Simulation summary

| formula | space group | case | method | remark | result |
|---|---|---|---|---|---|
| Ba2Ta2O7 | Cmcm | Cs substituting for Ba (12-fold site), 1 in 8 | DFT (PBEsol) | - | substitution energy 5.54 eV |
| TiW2 | Fd-3m | Hf substituting for Ti, 1 in 8 | SCAN | doubtful: it includes the strain energy of another functional's geometry | substitution energy -0.45 eV |
| tetragonal Sr2IrRh4Sb3 | P-4m2 | neutral iridium on the antimony site (Ir_{Sb}) (4-fold site), supercell size: 30 atoms, reference: pure elements | hybrid DFT (HSE06) | doubtful: it includes the strain energy of another functional's geometry | formation energy 2.81 eV |
| trigonal CaMgPt2Al2 | P-3m1 | substitutional indium on the aluminum site (In_{Al}), site fraction 1/12 | BEEF-vdW | - | density of states within about 0.4 eV of the Fermi level 0.378 states/eV per atom |
| orthorhombic Mg5In6Al | Immm | (001) surface, 13.6 Å thick | DFT (r2SCAN) | - | surface energy 0.62 J/m2 |
| MgPbSnS3 | P3m1 | - | DFT (r2SCAN) | doubtful: it includes the strain energy of another functional's geometry | formation energy -0.85 eV/atom |
| C15 PuIr2 | - | neutral iridium on the plutonium site (Ir_{Pu}), simulation box of 24 atoms | DFT (r2SCAN) | - | density of states within about 0.4 eV of the Fermi level 1.259 states/eV per atom; spin polarisation near the Fermi level 54.23 %; net spin moment of the cell 30.91 μB; largest spin moment on one atom 4.931 μB |
| tetragonal Nb5Ru | P4/mmm | - | DFT (PBEsol) | - | lowest optical phonon at the zone centre (negative if imaginary) 78.90 cm⁻¹ |
| orthorhombic Mn3Fe2Ge3 | Fmmm | - | optB86b-vdW+SOC | - | density of states within about 0.4 eV of the Fermi level 0.869 states/eV per atom; largest spin moment on one atom 2.261 μB; largest orbital moment on one atom, in size 0.018 μB |
| Zr6GaBi2 | P-62m | (10-10) surface, 19.9 Å film | PET-OMat-S (machine-learned potential) | - | surface energy 1.18 J/m2 |
| monoclinic ordered Hf1.75Ti1.25N4 | Pm | - | DFT (PBEsol) | doubtful | mean electronic relative permittivity 12.97; long-wavelength refractive index (mean over directions) 3.601 |
| rhombohedral CsCrTe2 | R3m | neutral cesium-site vacancy (V_{Cs}), simulation box of 28 atoms | DFT (r2SCAN) | - | net spin moment of the cell 20 μB; largest spin moment on one atom 3.425 μB |
| monoclinic InCrGaF6 | C2 | neutral fluorine-site vacancy (V_{F}) (site 1 of 3), simulation box of 27 atoms | DFT (PBEsol) | - | net spin moment of the cell 11 μB; largest spin moment on one atom 3.208 μB |
| La2VRh3As4 | C222 | Sb substituting for As (site 2 of 3), 1 in 12 | DFT (r2SCAN) | - | density of states within about 0.4 eV of the Fermi level 0.466 states/eV per atom; spin polarisation near the Fermi level 9.11 %; net spin moment of the cell 6.738 μB; largest spin moment on one atom 2.244 μB |
| trigonal Y3Co2 | P-3m1 | (10-11) surface, 9.8 Å thick | DFT (PBEsol) | - | mean distance to the nearest neighbour 2.698 Å; distance between the film's outermost nuclei 8.484 Å; shortest distance between two atoms 2.624 Å |
| tetragonal Pu3Al | P4mm | neutral plutonium-site vacancy (V_{Pu}) (4-fold site), simulation box of 32 atoms | SOGGA | - | density of states within about 0.4 eV of the Fermi level 2.467 states/eV per atom; spin polarisation near the Fermi level 2.98 %; net spin moment of the cell 6.235 μB; largest spin moment on one atom 4.819 μB |
| monoclinic ordered Cs0.4Li0.6At | C2/m | - | hybrid DFT (HSE06) | - | formation energy -1.58 eV/atom |
| Zr3Pd2In | P4/mmm | neutral Pd vacancy, 24-atom cell | DFT (r2SCAN) | - | mean outward shift of the defect site's first shell of neighbours -0.028 Å; largest shift of a host atom 0.155 Å |
| La3BiSe2 | P-3m1 | (10-10) surface, 7.6 Å film | DFT (r2SCAN) | - | mean distance to the nearest neighbour 2.961 Å; distance between the film's outermost nuclei 6.116 Å; shortest distance between two atoms 2.889 Å |
| orthorhombic Fe3Co3Ga2 | Pmmm | - | DFT (PBEsol) | - | density of states within about 0.4 eV of the Fermi level 0.776 states/eV per atom; spin polarisation near the Fermi level -15.74 %; largest spin moment on one atom 2.659 μB |
| monoclinic Y5Ga4 | C2/m | - | MACE-MPA-0 (machine-learned potential) | - | formation energy -0.60 eV/atom |
| rhombohedral La8As3Se5 | R-3m | neutral selenium-site vacancy (V_{Se}) (site 1 of 3), supercell size: 32 atoms, reference: pure elements | DFT (r2SCAN) | - | formation energy 5.16 eV |
| trigonal Mn2SnF6 | P-31m | (11-20) surface, 8.3 Å thick | DFT (PBEsol) | - | surface energy 0.30 J/m2 |
| Ti5Mo | P-1 | - | DFT (PBEsol) | - | density of states within about 0.2 eV of the Fermi level 1.247 states/eV per atom |